1. bixbyite In2O3 [Ia-3], Ca on In's site, on the In site with 6 O neighbours at a mean 2.18 Å, net spin 1 μB at charge 0 and 0 μB at charge -1: DFT-HSE06 (remark: the same atoms are lower as another defect; such values missed their lab check) effective vibrational quantum ħΩ at charge 0 along the generalized coordinate Q between charge states 0 and -1 23 meV, structural relaxation energy of the q = -1 state from the atomic positions of the q = 0 state 1.22 eV, Huang–Rhys factor S for relaxation in charge state -1 from the geometry of charge state 0 34, effective vibrational quantum ħΩ at charge -1 along the generalized coordinate Q between charge states 0 and -1 32 meV, PL band width W(0 K) for electron capture by the 0 state 0.51 eV
2. diamond cubic Si [#227], Pt_i, net spin 1 μB at charge +1 and 0 μB at charge 0: DD-r2SCAN (remark: such values missed their lab check) effective vibrational quantum ħΩ at charge +1 along the generalized coordinate Q between charge states +1 and 0 24 meV, structural relaxation energy of the q = 0 state from the atomic positions of the q = +1 state 0.09 eV, Huang–Rhys factor S for relaxation in charge state 0 from the geometry of charge state +1 3.7, effective vibrational quantum ħΩ at charge 0 along the generalized coordinate Q between charge states +1 and 0 25 meV, PL band width W(0 K) for electron capture by the +1 state 0.12 eV
3. monoclinic HfO2 [P21/c], W on Hf's site next to a vacancy of Hf, net spin 2 μB at charge +2 and 1 μB at charge +1: DFT-r2SCAN (remark: the same atoms are lower as another defect; the pair isn't bound at some charges; such values missed their lab check) effective vibrational quantum ħΩ at charge +2 along the generalized coordinate Q between charge states +2 and +1 25 meV, structural relaxation energy of the q = +1 state from the atomic positions of the q = +2 state 1.42 eV, Huang–Rhys factor S for relaxation in charge state +1 from the geometry of charge state +2 45, effective vibrational quantum ħΩ at charge +1 along the generalized coordinate Q between charge states +2 and +1 28 meV, PL band width W(0 K) for electron capture by the +2 state 0.51 eV
4. cubic Y2O3 [Ia-3], Sc on Y's site, on the Y site with 6 O neighbours at a mean 2.28 Å, net spin 1 μB at charge +1 and 0 μB at charge 0: DD-r2SCAN (remark: such values missed their lab check) effective vibrational quantum ħΩ at charge +1 along the generalized coordinate Q between charge states +1 and 0 32 meV, structural relaxation energy of the q = 0 state from the atomic positions of the q = +1 state 1.46 eV, Huang–Rhys factor S for relaxation in charge state 0 from the geometry of charge state +1 35, effective vibrational quantum ħΩ at charge 0 along the generalized coordinate Q between charge states +1 and 0 37 meV, PL band width W(0 K) for electron capture by the +1 state 0.59 eV
5. wurtzite AlN [#186], Ca_Al–H_i pair, net spin 1 μB at charge +1 and 0 μB at charge 0: DFT-r2SCAN (remark: such values missed their lab check) effective vibrational quantum ħΩ at charge +1 along the generalized coordinate Q between charge states +1 and 0 40 meV, structural relaxation energy of the q = 0 state from the atomic positions of the q = +1 state 0.70 eV, Huang–Rhys factor S for relaxation in charge state 0 from the geometry of charge state +1 12, effective vibrational quantum ħΩ at charge 0 along the generalized coordinate Q between charge states +1 and 0 48 meV, PL band width W(0 K) for electron capture by the +1 state 0.53 eV
6. 2H-WSe2 [P63/mmc], P on Se's site, net spin 1 μB at charge 0 and 0 μB at charge -1: HISS (remark: such values missed their lab check) effective vibrational quantum ħΩ at charge 0 along the generalized coordinate Q between charge states 0 and -1 14 meV, structural relaxation energy of the q = -1 state from the atomic positions of the q = 0 state 0.04 eV, Huang–Rhys factor S for relaxation in charge state -1 from the geometry of charge state 0 2.2, effective vibrational quantum ħΩ at charge -1 along the generalized coordinate Q between charge states 0 and -1 19 meV, PL band width W(0 K) for electron capture by the 0 state 0.08 eV
7. zinc-blende GaAs [F-43m], Na on Ga's site, net spin 0 μB at charge 0 and 1 μB at charge -1: DFT-r2SCAN (remark: the spin is unsure; may be a broken-symmetry spin state; depends on the cell's size; such values missed their lab check) effective vibrational quantum ħΩ at charge 0 along the generalized coordinate Q between charge states 0 and -1 5 meV, structural relaxation energy of the q = -1 state from the atomic positions of the q = 0 state 0.08 eV, Huang–Rhys factor S for relaxation in charge state -1 from the geometry of charge state 0 7.7, effective vibrational quantum ħΩ at charge -1 along the generalized coordinate Q between charge states 0 and -1 9 meV, PL band width W(0 K) for electron capture by the 0 state 0.06 eV
8. alpha-quartz SiO2 [#154], Al_Si–Zr_Si pair, net spin 1 μB at charge 0 and 0 μB at charge -1: DFT-r2SCAN (remark: the pair isn't bound at some charges; such values missed their lab check) effective vibrational quantum ħΩ at charge 0 along the generalized coordinate Q between charge states 0 and -1 24 meV, structural relaxation energy of the q = -1 state from the atomic positions of the q = 0 state 1.21 eV, Huang–Rhys factor S for relaxation in charge state -1 from the geometry of charge state 0 31, effective vibrational quantum ħΩ at charge -1 along the generalized coordinate Q between charge states 0 and -1 31 meV, PL band width W(0 K) for electron capture by the 0 state 0.66 eV
9. antiferrodistortive SrTiO3, Cd_Ti, net spin 1 μB at charge -1 and 0 μB at charge -2: DD-r2SCAN (remark: one charge is never the lowest (negative U); depends on the cell's size; may include a distortion of the host itself; such values missed their lab check) effective vibrational quantum ħΩ at charge -1 along the generalized coordinate Q between charge states -1 and -2 23 meV, structural relaxation energy of the q = -2 state from the atomic positions of the q = -1 state 1.54 eV, Huang–Rhys factor S for relaxation in charge state -2 from the geometry of charge state -1 56, effective vibrational quantum ħΩ at charge -2 along the generalized coordinate Q between charge states -1 and -2 24 meV, PL band width W(0 K) for electron capture by the -1 state 0.56 eV
10. m-ZrO2, Ga_Zr, net spin 3 μB at charge +2 and 2 μB at charge +1: DFT-r2SCAN (remark: the same atoms are lower as another defect; one charge would lose its carrier to a band; such values missed their lab check) effective vibrational quantum ħΩ at charge +2 along the generalized coordinate Q between charge states +2 and +1 21 meV, structural relaxation energy of the q = +1 state from the atomic positions of the q = +2 state 0.70 eV, Huang–Rhys factor S for relaxation in charge state +1 from the geometry of charge state +2 18, effective vibrational quantum ħΩ at charge +1 along the generalized coordinate Q between charge states +2 and +1 29 meV, PL band width W(0 K) for electron capture by the +2 state 0.43 eV
11. rhombohedral LaAlO3 [#167], V_La, net spin 5 μB at charge +2 and 4 μB at charge +1: DD-r2SCAN (remark: such values missed their lab check) effective vibrational quantum ħΩ at charge +2 along the generalized coordinate Q between charge states +2 and +1 26 meV, structural relaxation energy of the q = +1 state from the atomic positions of the q = +2 state 1.17 eV, Huang–Rhys factor S for relaxation in charge state +1 from the geometry of charge state +2 33, effective vibrational quantum ħΩ at charge +1 along the generalized coordinate Q between charge states +2 and +1 30 meV
12. beta-Ga2O3, Be_Ga, on the Ga site with 4 O neighbours at a mean 1.84 Å, net spin 2 μB at charge +1 and 1 μB at charge 0: DFT-r2SCAN (remark: the same atoms are lower as another defect; one charge would lose its carrier to a band; such values missed their lab check) effective vibrational quantum ħΩ at charge +1 along the generalized coordinate Q between charge states +1 and 0 25 meV, structural relaxation energy of the q = 0 state from the atomic positions of the q = +1 state 0.73 eV, Huang–Rhys factor S for relaxation in charge state 0 from the geometry of charge state +1 16, effective vibrational quantum ħΩ at charge 0 along the generalized coordinate Q between charge states +1 and 0 35 meV, PL band width W(0 K) for electron capture by the +1 state 0.46 eV
13. InGaZnO4 (indium gallium zinc oxide) [#10], Sn_Ga–Zn_Ga pair, with its cations ordered, net spin 1 μB at charge +1 and 0 μB at charge 0: HISS (remark: such values missed their lab check) effective vibrational quantum ħΩ at charge +1 along the generalized coordinate Q between charge states +1 and 0 27 meV, structural relaxation energy of the q = 0 state from the atomic positions of the q = +1 state 1.39 eV, Huang–Rhys factor S for relaxation in charge state 0 from the geometry of charge state +1 41, effective vibrational quantum ħΩ at charge 0 along the generalized coordinate Q between charge states +1 and 0 30 meV, PL band width W(0 K) for electron capture by the +1 state 0.53 eV
14. wurtzite GaN [P63mc], Fe on Ga's site next to a vacancy of N, net spin 5 μB at charge +3 and 4 μB at charge +2, in a metastable form at charge +2: DFT-r2SCAN (remark: one charge would lose its carrier to a band; such values missed their lab check) effective vibrational quantum ħΩ at charge +3 along the generalized coordinate Q between charge states +3 and +2 18 meV, structural relaxation energy of the q = +2 state from the atomic positions of the q = +3 state 1.04 eV, Huang–Rhys factor S for relaxation in charge state +2 from the geometry of charge state +3 49, effective vibrational quantum ħΩ at charge +2 along the generalized coordinate Q between charge states +3 and +2 19 meV, PL band width W(0 K) for electron capture by the +3 state 0.38 eV
15. cubic Sc2O3 [#206], Mg_Sc, on the Sc site with 6 O neighbours at a mean 2.12 Å, net spin 2 μB at charge +1 and 1 μB at charge 0: HISS (remark: the same atoms are lower as another defect; such values missed their lab check) effective vibrational quantum ħΩ at charge +1 along the generalized coordinate Q between charge states +1 and 0 44 meV, structural relaxation energy of the q = 0 state from the atomic positions of the q = +1 state 1.57 eV, Huang–Rhys factor S for relaxation in charge state 0 from the geometry of charge state +1 30, effective vibrational quantum ħΩ at charge 0 along the generalized coordinate Q between charge states +1 and 0 49 meV, PL band width W(0 K) for electron capture by the +1 state 0.67 eV
16. zircon-type HfSiO4, Zn_Hf, net spin 1 μB at charge +1 and 0 μB at charge 0: DD-r2SCAN (remark: the same atoms are lower as another defect; such values missed their lab check) effective vibrational quantum ħΩ at charge +1 along the generalized coordinate Q between charge states +1 and 0 28 meV, structural relaxation energy of the q = 0 state from the atomic positions of the q = +1 state 1.58 eV, Huang–Rhys factor S for relaxation in charge state 0 from the geometry of charge state +1 43, effective vibrational quantum ħΩ at charge 0 along the generalized coordinate Q between charge states +1 and 0 32 meV, PL band width W(0 K) for electron capture by the +1 state 0.60 eV
17. corundum (Al2O3), Pt_Al, net spin 1 μB at charge +2 and 0 μB at charge +1: DFT-HSE06 (remark: such values missed their lab check) effective vibrational quantum ħΩ at charge +2 along the generalized coordinate Q between charge states +2 and +1 59 meV, structural relaxation energy of the q = +1 state from the atomic positions of the q = +2 state 1.02 eV, Huang–Rhys factor S for relaxation in charge state +1 from the geometry of charge state +2 13, effective vibrational quantum ħΩ at charge +1 along the generalized coordinate Q between charge states +2 and +1 68 meV, PL band width W(0 K) for electron capture by the +2 state 0.70 eV
18. HfZrO4 (hafnium zirconium oxide) [#7], S_O, on the O site with 2 Hf + 2 Zr neighbours at a mean 2.19 Å, net spin 1 μB at charge +5 and 0 μB at charge +4, in a metastable form at charge +5: DFT-r2SCAN (remark: it has rearranged away from the named sites; one charge is never the lowest (negative U); an unsure charge correction; one charge would lose its carrier to a band; a lower structure may be missing; such values missed their lab check) effective vibrational quantum ħΩ at charge +5 along the generalized coordinate Q between charge states +5 and +4 27 meV, structural relaxation energy of the q = +4 state from the atomic positions of the q = +5 state 0.83 eV, Huang–Rhys factor S for relaxation in charge state +4 from the geometry of charge state +5 20, effective vibrational quantum ħΩ at charge +4 along the generalized coordinate Q between charge states +5 and +4 32 meV, PL band width W(0 K) for electron capture by the +5 state 0.50 eV
19. ceria (CeO2), Sc_Ce, net spin 3 μB at charge +2 and 2 μB at charge +1: DFT-HSE06 (remark: the same atoms are lower as another defect; such values missed their lab check) effective vibrational quantum ħΩ at charge +2 along the generalized coordinate Q between charge states +2 and +1 30 meV, structural relaxation energy of the q = +1 state from the atomic positions of the q = +2 state 1.41 eV, Huang–Rhys factor S for relaxation in charge state +1 from the geometry of charge state +2 40, effective vibrational quantum ħΩ at charge +1 along the generalized coordinate Q between charge states +2 and +1 32 meV, PL band width W(0 K) for electron capture by the +2 state 0.53 eV
20. cubic ZnSe, H_i, net spin 1 μB at charge 0 and 0 μB at charge -1: DFT-r2SCAN (remark: one charge is never the lowest (negative U); one vibration describes it poorly; such values missed their lab check) effective vibrational quantum ħΩ at charge 0 along the generalized coordinate Q between charge states 0 and -1 12 meV, Huang–Rhys factor S for relaxation in charge state -1 from the geometry of charge state 0 51, effective vibrational quantum ħΩ at charge -1 along the generalized coordinate Q between charge states 0 and -1 19 meV
21. rutile SnO2 [#136], vanadium at the Sn position, net spin 1 μB at charge +2 and 0 μB at charge +1: DFT-HSE06 (remark: such values missed their lab check) effective vibrational quantum ħΩ at charge +2 along the generalized coordinate Q between charge states +2 and +1 26 meV, structural relaxation energy of the q = +1 state from the atomic positions of the q = +2 state 1.27 eV, Huang–Rhys factor S for relaxation in charge state +1 from the geometry of charge state +2 41, effective vibrational quantum ħΩ at charge +1 along the generalized coordinate Q between charge states +2 and +1 26 meV, PL band width W(0 K) for electron capture by the +2 state 0.49 eV
22. beta-Si3N4, Hf_Si–V_N pair, on the N site with 3 Si neighbours at a mean 1.73 Å, net spin 1 μB at charge +2 and 0 μB at charge +1: DFT-r2SCAN (remark: one charge is never the lowest (negative U); one vibration describes it poorly; one charge would lose its carrier to a band; such values missed their lab check) effective vibrational quantum ħΩ at charge +2 along the generalized coordinate Q between charge states +2 and +1 21 meV, Huang–Rhys factor S for relaxation in charge state +1 from the geometry of charge state +2 45, effective vibrational quantum ħΩ at charge +1 along the generalized coordinate Q between charge states +2 and +1 34 meV, PL band width W(0 K) for electron capture by the +2 state 0.49 eV
23. sinoite (Si2N2O), Co_Si, net spin 6 μB at charge +1 and 5 μB at charge 0: DFT-HSE06 (remark: such values missed their lab check) effective vibrational quantum ħΩ at charge +1 along the generalized coordinate Q between charge states +1 and 0 38 meV, structural relaxation energy of the q = 0 state from the atomic positions of the q = +1 state 0.78 eV, Huang–Rhys factor S for relaxation in charge state 0 from the geometry of charge state +1 14, effective vibrational quantum ħΩ at charge 0 along the generalized coordinate Q between charge states +1 and 0 45 meV, PL band width W(0 K) for electron capture by the +1 state 0.56 eV